DFT-HSE06 gives La on Zr's site in monoclinic ZrO2 (P21/c) (charge +1, spin 1, about C1 symmetry, nucleus: Zr with 7 O at 2.01 to 2.35 Å, 2.13 Å from the atom with the most spin) (remark: a lower, rearranged state exists; the isotropic part lacks core polarization) a Zr-91 spin-dipolar hyperfine constant A_dip (A∥ = A_iso + 2A_dip) of -0.63 MHz.
r2SCAN on HSE06 geometries gives the (H_i + O_i) complex in HfZrO4 (HZO) (Pc) (polar orthorhombic phase, Hf and Zr in alternate (001) planes, charge 0, spin 1/2, about C1 symmetry, nucleus: Zr with 8 O at 2.08 to 2.25 Å, 2.23 Å from the atom with the most spin) (remark: this charge is never the stable one; the isotropic part lacks core polarization; in a test radical the isotropic part was over 25% off the all-electron value) a Zr-91 spin-dipolar hyperfine constant A_dip (A∥ = A_iso + 2A_dip) of 0.82 MHz.